Calculated properties

| formula | space group | theory | mean electron mass [electron masses] | measured |
|---|---|---|---|---|
| MgCl2·6H2O | C2/m | r²SCAN+rVV10 | 0.46 | - |
| CsSb2 | C2/m, No. 12 | r²SCAN+rVV10 | 0.38 | - |
| BaHAsO4·H2O | Pbca, No. 61 | r²SCAN | 0.51 | - |
| TeS2 | C2, No. 5 | r²SCAN+rVV10 | 0.88 | - |
| Fr2GeTe3O12 | R-3m, No. 166 | r²SCAN | 0.26 | - |
| KLiY2Cl8 | P2/m, No. 10 | r²SCAN+rVV10 | 2.00 | - |
| BaCu2SnS4 | C2, No. 5 | r²SCAN | 0.35 | - |
| YZn3As3 | Pnma, No. 62 | r²SCAN | 0.30 | - |
| La2CuCoO6 | P2_1/c, No. 14 | r²SCAN+U | 1.40 | - |
| Cu2InAlSeS3 | P1, No. 1 | r²SCAN | 0.19 | - |
| Sr2InSbSe5 | Cmc2_1, No. 36 | r²SCAN+rVV10 | 0.26 | - |
| GdScGe2O7 | C2, No. 5 | r²SCAN | 0.49 | - |
| NaAlCrF6 | Imma, No. 74 | r²SCAN+U | 3.40 | - |
| Cu2MnSnSe3S | Cm, No. 8 | r²SCAN | 0.14 | - |
| Ba2YAlTe5 | Cmc2_1, No. 36 | r²SCAN+rVV10 | 0.46 | - |
| SiO2 | Cmcm | r²SCAN | 0.62 | SiO2 (amorphous): electron mass 0.5 m_e (film, tunnelling effective mass, thermally grown thin oxide, Fowler-Nordheim tunnelling) |
| AgTaF6 | R-3, No. 148 | r²SCAN | 4.20 | - |
| Rb2TlRhBr6 | Fm-3m, No. 225 | r²SCAN+rVV10 | 0.42 | - |
| Cs3Hg2MnCl9 | R-3m, No. 166 | r²SCAN+U+rVV10 | 0.41 | - |
| Cs3Be2PaO6 | P-3m1, No. 164 | r²SCAN | 1.40 | - |
| SrLaPS | R3m, No. 160 | r²SCAN+rVV10 | 0.39 | - |
| Cs2Zn2S3 | C2/m, No. 12 | r²SCAN+rVV10 | 0.31 | - |
| CoPtCl6 | C2/c, No. 15 | r²SCAN+U+rVV10 | 4.90 | - |
| La5Mo4O16 | P1 | r²SCAN+U | 14.00 | - |